r²SCAN predicts that MgMnRuGa (F-43m, no. 216) has a λ_dip (reflectance) of 700 nm and a R at the reflectance dip of 50 %.
r²SCAN gives Sc2Zn6Si3 (P-62m) a λ_dip (reflectance) of 410 nm and a R at the reflectance dip of 54 %.
r²SCAN gives Sc6Zn23Ge (Fm-3m, no. 225) a λ_dip (reflectance) of 510 nm and a R at the reflectance dip of 50 %.
r²SCAN gives YRhCu2 (I4/mmm, no. 139) a λ_dip (reflectance) of 440 nm and a R at the reflectance dip of 47 %.
r²SCAN predicts that La3Zn2In (P4/mmm, no. 123) has a λ_dip (reflectance) of 640 nm and a R at the reflectance dip of 57 %.
r²SCAN gives KY2Ti2O5S2 (P4/mmm) a λ_dip (reflectance) of 660 nm and a R at the reflectance dip of 8 %.
r²SCAN predicts that CePt3 (Pm-3m, no. 221) has a λ_dip (reflectance) of 720 nm and a R at the reflectance dip of 45 %.
r²SCAN gives YFePd6 (P4/mmm, no. 123) a λ_dip (reflectance) of 610 nm and a R at the reflectance dip of 49 %.
r²SCAN gives Hf2MoIr (P4/mmm, no. 123) a λ_dip (reflectance) of 480 nm and a R at the reflectance dip of 45 %.
r2SCAN+rVV10 gives AgTeSe2 (Pmn2_1, no. 31) a λ_dip (reflectance) of 460 nm and a R at the reflectance dip of 29 %.
r²SCAN predicts that Sc2Ni2Zn (P4/mbm) has a λ_dip (reflectance) of 480 nm and a R at the reflectance dip of 54 %.
r²SCAN gives V3PtC (Imma, no. 74) a λ_dip (reflectance) of 500 nm and a R at the reflectance dip of 50 %.
r²SCAN predicts that SrMnGa2Ge (P4/mmm) has a λ_dip (reflectance) of 530 nm and a R at the reflectance dip of 48 %.
r²SCAN gives Y5PdAu4 (P4/mmm) a λ_dip (reflectance) of 400 nm and a R at the reflectance dip of 27 %.
r2SCAN+rVV10 gives Y5GeTe5 (C2/m) a λ_dip (reflectance) of 610 nm and a R at the reflectance dip of 28 %.
r2SCAN+rVV10 predicts that Y4CTe3 (Cmmm, no. 65) has a λ_dip (reflectance) of 440 nm and a R at the reflectance dip of 26 %.
r²SCAN gives CaMgRh2Ge2 (P4mm) a λ_dip (reflectance) of 420 nm and a R at the reflectance dip of 41 %.
r²SCAN predicts that NbPd6In (P4/mmm, no. 123) has a λ_dip (reflectance) of 690 nm and a R at the reflectance dip of 60 %.
r2SCAN+rVV10 predicts that La4GeBi2Se (P2/m, no. 10) has a λ_dip (reflectance) of 610 nm and a R at the reflectance dip of 31 %.
r²SCAN gives SrCu2Zn4 (I4/mmm, no. 139) a λ_dip (reflectance) of 470 nm and a R at the reflectance dip of 52 %.
r²SCAN predicts that HfZrS (C2/m, no. 12) has a λ_dip (reflectance) of 440 nm and a R at the reflectance dip of 45 %.
r²SCAN predicts that MgHfZn3 (Cmcm, no. 63) has a λ_dip (reflectance) of 550 nm and a R at the reflectance dip of 56 %.
r²SCAN gives LaNbRuGe2 (I-4m2, no. 119) a λ_dip (reflectance) of 560 nm and a R at the reflectance dip of 46 %.
r²SCAN gives Zn6Ga2Al (C2/m, no. 12) a λ_dip (reflectance) of 710 nm and a R at the reflectance dip of 76 %.